Computed values

- Ag5PdSn2 (I4/mmm): rSCAN theoretical band gap 0.00 eV
- GaSnSe3 (P-31m), (0001) plane strained biaxially by +1.5%: HISS theoretical band gap 0.59 eV
- Ta2CoRu5 (I4/mmm), at 6 GPa: r²SCAN theoretical band gap 0.00 eV
- Mg4SSe3 (Cm): GGA-PBEsol theoretical band gap 2.63 eV
- GaAlAsSb (P3m1): r²SCAN (remark: doubtful: the gap is so narrow that the bands may be crossed or inverted) theoretical band gap 0.05 eV
- Ti2RhAl3 (P3m1): DFT-LDA theoretical band gap 0.00 eV
- Mg2SeTe (P4/mmm): HSEsol theoretical band gap 1.38 eV
- Ca2ScNbO6 (Fm-3m): AK13 theoretical band gap 3.38 eV